Computed values

RPBE on r²SCAN geometries predicts that the Ti_Ru defect in ruthenium monosilicide in Pm-3m, no. 221 (rich limits set by the pure elements or spontaneous vacancies, ignoring other compounds) (remark: not checked against measurements) has a solution energy of Ti under Ru-rich conditions, relative to bulk Ti of 0.51 eV and a solution energy of Ti under Si-rich conditions, relative to bulk Ti of 0.04 eV. r2SCAN gives a Ga atom (bonded to 4 O; to 5 O without the defect; 2.30 Å from the defect) at an O vacancy with one H 2.3 Å away (charge -1; as H on metal; the missing O was bonded to 1 In and 3 Ga; the metals nearest to the vacant site are Ga at 1.6 Å, Ga at 1.7 Å, Ga at 2.3 Å, In at 2.7 Å and Ga at 3.3 Å) in a-InGaO (In:Ga = 1:2) (remark: such values missed their lab check; a learned potential made the glass; metals trap two of the electrons, and in HSE06 such forms are almost never as stable as charge +1) a ⁷¹Ga quadrupole coupling constant (C_Q) of 30.9 MHz and a η (EFG) of 0.57. r²SCAN + T-matrix and Boltzmann transport gives the B_In defect in w-indium(III) nitride (charge +1, 1 unpaired electron, B relaxed off the site, no free-carrier scattering, 1e20 defects/cm³, averaged over directions) (remark: this method missed its lab check on dopants that give free carriers; the defect's scattering is probably a little low; leaves out scattering by the defect's spin or reorientation) a κ_lat at 300 K with the defect modeled as a pure force-constant perturbation of 47.2 W/m-K. HSE06 predicts that the S_As–V_Ga complex in zincblende gallium(III) arsenide (charge 0, spin 1, about Cs symmetry, nucleus: As with 4 Ga at 2.45 to 2.48 Å, 4.09 Å from the atom with the most spin, mean of 2 alike) (remark: the ground state is unsure; the isotropic part lacks core polarization; in a test radical the isotropic part was over 25% off the all-electron value) has a ⁷⁵As principal hyperfine coupling constant of smallest magnitude of -0.26 MHz, an arsenic-75 hyperfine tensor eigenvalue with the middle absolute value of -0.79 MHz and a largest-magnitude principal value of the ⁷⁵As hyperfine tensor of 26.3 MHz. HSE06 ΔSCF gives a Hf atom (bonded to 6 O at 1.95 to 2.42 Å; 2.2 Å from the defect's centre; 5.0 Å into the amorphous HfO2 from the other interface) at an O vacancy (charge +2; 5.5 Å into the amorphous HfO2 from the interface) in a stack of a-HfO2/a-In3GaZn2O8 stack (remark: atoms' shifts narrowly missed their lab check; one small model of the interface; includes a wider rearrangement of the stack; atoms move off their sites; the frozen core made Hf's shifts 21% too large in test molecules) a ΔBE(Hf 4f) vs. the interior mean of defect-free amorphous HfO2 of 0.19 eV. DD-PBE0 on HSE06 geometries gives Ga on Al's site next to N on O's site in α-Al2O3 in R-3c (charge +2, spin 1/2, about C1 symmetry, nucleus: Al with 5 O at 1.84 to 1.96 Å and 1 N at 2.10 Å, 2.1 Å from the atom with the most spin) (remark: the isotropic part lacks core polarization) an isotropic ²⁷Al HFCC of -15.4 MHz and a ²⁷Al dipolar hyperfine coupling b (A∥ = a_iso + 2b) of 2.39 MHz. ωB97X-D3(BJ) gives the gas-phase protolysis Sc(MeCp)3 + N2H4 → Sc(NH2NH)(MeCp)2 + MeCpH (MeCpH: 1-methylcyclopentadiene) a ΔS‡ (298 K, 1 bar, singlet path, vs. separated reactants) of -184.6 J/(mol K) and a vibrational zero-point component of Δ‡H on the singlet PES referenced to the separated reactants of -10.4 kJ mol⁻¹. rev-vdW-DF2 predicts that HF* → F* + H* on F-precovered Ru(0001) (11.8 F atoms/nm²) (1.02 nm² cell) (remark: this method missed its lab check on clean surfaces' barriers; it binds differently on the clean surface) has a ΔEa,app (covered − clean), with gas-phase reference states of 0.93 eV. RPBE predicts that C diffusion along the Σ17 (410)[001] symmetric tilt grain boundary in fcc Cu (remark: the same calculation in r2SCAN missed its lab check) has a segregation energy relative to the most stable site in bulk Cu (negative = favourable) of -0.75 eV. RPBE on r²SCAN geometries predicts that dissolved K in TiAl3 in I4/mmm (rich limits set by the pure elements or spontaneous vacancies, ignoring other compounds) (remark: the same calculation in r2SCAN missed its lab check) has a Q (V_Al mechanism, equilibrium, Ti-rich, from the most stable site) of 2.51 eV and a Q (V_Al mechanism, equilibrium, Al-rich, from the most stable site) of 4.27 eV. r²SCAN+rVV10 on rev-vdW-DF2 geometries predicts that an ordered monolayer of the thiol C12H26S (R-SH → RS* + ½ H2, R = dodecyl) on bare WC(0001), ending in W (3.9 molecules per nm², 2 per cell) (remark: this kind of calculation missed its lab check; such changes were mostly too negative) has a ΔWF upon coating of -2.40 eV. r²SCAN with a full core hole predicts that an O atom (neighbours Ga at 1.87 Å (which has 4 O), Zn at 1.89 Å (3 O), Zn at 2.06 Å (4 O), Zn at 2.12 Å (4 O); 3.26 Å from the defect) at an O vacancy (charge +2; the missing O was bonded to 2 Ga and 2 Zn; nearest metals Zn at 1.8 Å, Zn at 2.5 Å, Ga at 2.5 Å, Ga at 2.6 Å and Zn at 3.5 Å) in low-density non-crystalline InGaZnO4 (mass density 5.24 g/cm³) (remark: such values missed their lab check; a learned potential made the glass; includes a lasting rearrangement of the glass) has a defect-induced shift of the same atom's O K-edge onset of -0.02 eV and a defect-induced shift of the same atom's O K-edge absorption centroid of 0.41 eV.